Calculated properties

- glassy Cu0.56Y0.21Al0.08Si0.15: r2SCAN (remark: a learned potential made the glass; this method failed its lab check) total thermal conductivity at 300 K 4.56 W/m·K, electronic part of the thermal conductivity (κ_el) at 300 K 4.06 W/m·K, vibrational thermal conductivity at 300 K 0.50 W/m·K
- amorphous Cu59B21Pd13Zr7: r2SCAN (remark: a learned potential made the glass; this method failed its lab check) total thermal conductivity at 300 K 5.47 W/m·K, electronic part of the thermal conductivity (κ_el) at 300 K 4.78 W/m·K, vibrational thermal conductivity at 300 K 0.68 W/m·K
- glassy Ta0.62Cu0.38: r2SCAN (remark: a learned potential made the glass; some cells are partly ordered; this method failed its lab check) total thermal conductivity at 300 K 5.29 W/m·K, electronic part of the thermal conductivity (κ_el) at 300 K 4.75 W/m·K, vibrational thermal conductivity at 300 K 0.53 W/m·K
- amorphous Ni56Ta28P16: r2SCAN (remark: a learned potential made the glass; this method failed its lab check) total thermal conductivity at 300 K 4.29 W/m·K, electronic part of the thermal conductivity (κ_el) at 300 K 3.75 W/m·K, vibrational thermal conductivity at 300 K 0.54 W/m·K
- glassy Ca–Zr–Cu (40 at.% Ca, 40 at.% Zr and 20 at.% Cu): r2SCAN (remark: a learned potential made the glass; the alloy has partly unmixed; this method failed its lab check) total thermal conductivity at 300 K 4.66 W/m·K, electronic part of the thermal conductivity (κ_el) at 300 K 4.25 W/m·K, vibrational thermal conductivity at 300 K 0.41 W/m·K
- glassy Hf–Cu (70 at.% Hf and 30 at.% Cu): r2SCAN (remark: a learned potential made the glass; this method failed its lab check) total thermal conductivity at 300 K 4.47 W/m·K, electronic part of the thermal conductivity (κ_el) at 300 K 4.03 W/m·K, vibrational thermal conductivity at 300 K 0.45 W/m·K
- glassy Ti0.45Ta0.23B0.32: r2SCAN (remark: a learned potential made the glass; this method failed its lab check) total thermal conductivity at 300 K 4.32 W/m·K, electronic part of the thermal conductivity (κ_el) at 300 K 3.82 W/m·K, vibrational thermal conductivity at 300 K 0.51 W/m·K
- glassy Zr0.68Si0.32: r2SCAN (remark: a learned potential made the glass; this method failed its lab check) total thermal conductivity at 300 K 4.18 W/m·K, electronic part of the thermal conductivity (κ_el) at 300 K 3.67 W/m·K, vibrational thermal conductivity at 300 K 0.51 W/m·K
- glassy Zr0.63Ti0.37: r2SCAN (remark: a learned potential made the glass; some cells are partly ordered; this method failed its lab check) total thermal conductivity at 300 K 5.30 W/m·K, electronic part of the thermal conductivity (κ_el) at 300 K 4.68 W/m·K, vibrational thermal conductivity at 300 K 0.62 W/m·K
- glassy Zr0.67Ti0.33: r2SCAN (remark: a learned potential made the glass; some cells are partly ordered; this method failed its lab check) total thermal conductivity at 300 K 5.47 W/m·K, electronic part of the thermal conductivity (κ_el) at 300 K 4.82 W/m·K, vibrational thermal conductivity at 300 K 0.65 W/m·K
- glassy W0.62Zn0.38: r2SCAN (remark: a learned potential made the glass; some cells are partly ordered; this method failed its lab check) total thermal conductivity at 300 K 4.48 W/m·K, electronic part of the thermal conductivity (κ_el) at 300 K 3.94 W/m·K, vibrational thermal conductivity at 300 K 0.54 W/m·K
- glassy W–C (70 at.% W and 30 at.% C): r2SCAN (remark: a learned potential made the glass; this method failed its lab check) total thermal conductivity at 300 K 5.16 W/m·K, electronic part of the thermal conductivity (κ_el) at 300 K 4.62 W/m·K, vibrational thermal conductivity at 300 K 0.54 W/m·K